When a short-circuited VN(111)/Hf₀.₅Zr₀.₅O₂(001)/VN(111) capacitor with a polar Pca2_1 film and V-terminated electrodes (8 cation planes thick, ordered alloy, rock-salt VN strained to fit the film, abrupt single-domain model, polarization counted from cubic fluorite, polarized from bottom to top, with one O moved from the film's outermost layer into the electrode at the bottom interface, one per 79 Å², neutral cell, planes counted from the interface that the polarization points away from) is calculated with r²SCAN+rVV10 (remark: not checked against measurements; an electrode reconstructed; the defect may be spread over several sites), the N(EF) in cation plane 7 is 0.0084 per eV per cation and the N(EF) in cation plane 8 is 0.15 per eV per cation.

We ran r²SCAN+rVV10 on an MFM capacitor at V = 0 (film: Pca21 Hf₀.₅Zr₀.₅O₂ (001), both electrodes: Mo (110)) (8 cation planes, ordered alloy film, bcc Mo strained in-plane to the film, monodomain with abrupt interfaces, P from cubic fluorite, up-polarized (bottom to top), one interstitial O between planes 5 and 6 of cations from the bottom, density one per 79 Å², neutral cell, planes numbered from the interface P points away from) (remark: not checked against measurements; the added atom left the layer that it was put in; the defect may be spread over several sites) and found that its N(EF) in cation plane 7 is 0.0071 per eV per cation and its N(EF) in cation plane 8 is 0.16 per eV per cation.

We ran r²SCAN+rVV10 on a short-circuited RhAl(110)/ZrO₂(001)/RhAl(110) capacitor with a ferroelectric Pca2_1 film (8 cation planes thick, CsCl-type RhAl strained to fit the film, abrupt single-domain model, polarization counted from cubic fluorite, polarized from bottom to top, with one O moved from the film's outermost layer into the electrode at the top interface, one per 80 Å², neutral cell, planes counted from the interface that the polarization points away from) (remark: not checked against measurements; an electrode reconstructed; the defect may be spread over several sites) and found that its N(EF) in cation plane 7 is 0.0065 per eV per cation and its N(EF) in cation plane 8 is 0.098 per eV per cation.

We ran r²SCAN+rVV10 on a shorted thin-film capacitor of wurtzite-structured Ga₀.₆₇Sc₀.₃₃N(0001) with N-terminated VN(111) as top and bottom electrodes (8 cation monolayers, alloy ordered with zigzag chains of the minor cation, misfit taken up by straining the rocksalt VN, atomically abrupt interfaces, no domain walls, numbering starts at the interface with negative polarization charge) (remark: not checked against measurements; an electrode reconstructed) and found that its N(EF) in cation plane 7 is 0.0027 per eV per cation and its N(EF) in cation plane 8 is 0.015 per eV per cation.

We ran r²SCAN+rVV10 on a shorted capacitor of wurtzite Al0.67Sc0.33N (0001) between Pt(111) electrodes (8 cation planes thick, ordered alloy with zigzag chains of the rarer cation, fcc Pt strained to fit the film, abrupt single-domain model, with Al in place of the metal of the electrode's first plane at its top interface, polarized away from the top interface, planes counted from the interface that the polarization points away from) (remark: not checked against measurements; an electrode reconstructed) and found that its N(EF) in cation plane 7 is 0.013 per eV per cation and its N(EF) in cation plane 8 is 0.020 per eV per cation.

We ran r²SCAN+rVV10 on a short-circuited RhAl(110)/HfO₂(001)/RhAl(110) capacitor with a ferroelectric Pca2_1 film (8 cation planes thick, CsCl-type RhAl strained to fit the film, abrupt single-domain model, polarization counted from cubic fluorite, polarized from bottom to top, with one O moved from the film's outermost layer into the electrode at the bottom interface, one per 79 Å², neutral cell, planes counted from the interface that the polarization points away from) (remark: not checked against measurements; an electrode reconstructed) and found that its N(EF) in cation plane 7 is 0.0038 per eV per cation and its N(EF) in cation plane 8 is 0.070 per eV per cation.